DFT results

According to DFT (r2SCAN), the (111) surface of PuRh3 [Pm-3m] (9.1 Å film) has a mean density of states in a window of roughly ±0.2 eV centred on EF of 2.462 states/eV per atom.

At the DFT (LDA) level, tetragonal CaPtSiGe2(100) [#107] (17.4 Å slab) shows a mean density of states in a window of roughly ±0.2 eV centred on EF of 0.314 states/eV per atom.

At the DFT (LDA) level, monoclinic Zn2Ga2Al3(100) [#12] (22.8 Å slab) shows a mean density of states in a window of roughly ±0.2 eV centred on EF of 0.374 states/eV per atom.

At the hybrid DFT (HSE06) level, tetragonal Sc3Pd2 [#127] shows a mean density of states in a window of roughly ±0.2 eV centred on EF of 0.518 states/eV per atom.

At the hybrid DFT (HSE06) level, cubic AuAgSb(110) [#216] (18.2 Å slab) shows a mean density of states in a window of roughly ±0.2 eV centred on EF of 0.340 states/eV per atom.

At the DFT (r2SCAN) level, BaSr2Ca4 [P3m1] shows a mean density of states in a window of roughly ±0.2 eV centred on EF of 1.220 states/eV per atom.

At the r²SCAN+rVV10 level, the (001) surface of CaNi4Si6 [I-42m] (4.2 Å film) (remark: doubtful) shows a mean density of states in a window of roughly ±0.2 eV centred on EF of 0.417 states/eV per atom.

According to DFT (LDA), tetragonal V2NiCu(110) [#123] (5.3 Å slab) has a mean density of states in a window of roughly ±0.2 eV centred on EF of 1.237 states/eV per atom.